Formula & Case & Theory & Number of N lattice sites left unoccupied & Number of Si lattice sites left unoccupied & Total number of atoms left in interstitial, off-lattice or antisite positions & Number of replacement atoms (excluding antisites) & Final distance of the primary recoil atom from its original lattice site [Å] \\
\hline
Si$_3$N$_4$ & nitrogen recoil atom, β-Si$_3$N$_4$, 182-atom supercell, T = 0 K, single 20.6 eV recoil event, site not on a 3-fold axis, coordinated by 3 Si, initial velocity ≈3° from directly away from one bonded atom, 54° from the vector to a bonded atom and 93° from [0001], N lying 4.2 Å along and 0.2 Å off the recoil line & r2SCAN molecular dynamics & 1 & 0.00 & 1 & 1 & 3.9 \\